A surface Zn atom (bonded to 3 O, and to Cl of the adsorbate; 1.6 Å below the adsorbate-free surface's top heavy atom) beside intact adsorbed TaCl5 on bare non-crystalline InGaZnO4 (surface concentration Γ = 0.86 nm⁻²) was studied in HSE06 ΔSCF on r2SCAN+rVV10 geometries (remark: its lab check passed, but had no case like this; one small patch, and a learned potential made the glass; partly dissociated, with a bond stretched by over 18%; its calibration, in a metal, may not carry over; a bond of the surface opens), where its Zn 2p3/2 BE (vs. E_vac of the adsorbate-free surface, one-point calibration to experiment) equals 1027.52 eV.
the reaction BH3* + Cl* → BH2* + HCl* on Ru(0001) was studied in harmonic transition-state theory on rev-vdW-DF2 (remark: this method missed its lab check on barriers; no saddle, and the path may rise further), where its base-10 logarithm of the per-site forward rate constant in s⁻¹ at 200 °C and unit coverages equals -7.4, its base-10 logarithm of the per-site forward rate constant in s⁻¹ at 300 °C and unit coverages equals -3.4, its base-10 logarithm of the per-site forward rate constant in s⁻¹ at 400 °C and unit coverages equals -0.6 and its log10(k_rev/s⁻¹) at 300 °C, per site at unit coverages equals 12.6.
Within HSE06 ΔSCF on r2SCAN+rVV10 geometries, a W atom (in C10H24N3W; bonded to 3 N, and to O of the surface) of the adsorbed product of the step O-H* + W(NtBu)2(NMe2)2 → O-W(NtBu)2(NMe2)* + HNMe2 on α-cristobalite SiO2(101) with 4.9 single silanols per nm² (coverage 0.61 per nm²) (remark: its lab check passed, but had no case like this; its calibration, in a metal, may not carry over; the product may have lower forms; less sure for a transition metal in a compound) is found to have a W 4f7/2 BE (vs. E_vac of the adsorbate-free surface, one-point calibration to experiment) of 39.50 eV.
an isolated neutral In–Hg atom pair (pair potential normalized to the Coulomb repulsion of the bare nuclei, lowest electronic state obtained) was studied in scalar-relativistic r2SCAN (remark: not checked against measurements), where its φ(r = 1.5 Å) equals 0.00107, its φ(r = 1.6 Å) equals 0.000742, its φ(r = 1.8 Å) equals 0.000351, its φ(r = 2 Å) equals 0.000156, its φ(r = 2.2 Å) equals 6.02e-05 and its φ(r = 2.4 Å) equals 1.39e-05.
The band of the rock of NH2 bonded to two Si (one mode per cell) at the reacting site after the step N-H* + MoCl5 → N-MoCl4* + HCl on β-phase Si3N4 (0001) surface with areal densities of 6.0 NH2/nm² and 6.0 NH/nm² (1.5 nm² supercell) was studied in PBEsol (remark: such values missed their lab check in r2SCAN+rVV10; the product may have lower forms; less sure, as it couples to atoms that were held), where its band position (harmonic approximation) equals 786 cm^-1.
CF2CCHC(CF2)OH adsorbed on Al-terminated θ-CuAl2(001) was studied in detailed balance with unit sticking on RPBE//rev-vdW-DF2 (remark: the same calculation in rev-vdW-DF2 missed its lab check on binding energies; some starts fell apart, so it may be short-lived), where its log₁₀ of the desorption rate coefficient in s⁻¹ at 200 °C equals -0.2, its log₁₀ of the desorption rate coefficient in s⁻¹ at 300 °C equals 3.4 and its log₁₀ of the desorption rate coefficient in s⁻¹ at 400 °C equals 5.9.
HfCl4 adsorbed on a full inhibitor layer of butyl(dimethylamino)dimethylsilane (bound by SiMe2(nBu)(NMe2) → SiC8H20N* + ½ H2; 1.3 per nm²) on bare (111) face of copper (1.48 nm² periodic slab, gas held at 10 Pa) was studied in transition-state theory on optB88-vdW//r2SCAN+rVV10 (remark: not checked against measurements; it binds more strongly between the inhibitors; rates may be too high at low temperature; with estimated vibrations), where its log10 of the equilibrium fractional coverage by the intact molecule at 250 °C, ignoring reactions equals -6.6.
3C-SiC (F-43m) with Sn on 3.12% of the Si sites (1.5×10²¹ cm⁻³) (periodic array of neutral dopants, at the undoped r2SCAN lattice) was studied in r2SCAN (remark: not checked against measurements), where its mean stress-free linear lattice strain equals 0.497 %, its fractional lattice constant change divided by dopant number density equals 3.29 Å3 and its theoretical band gap change due to dopant-induced lattice strain alone equals 0.010 eV.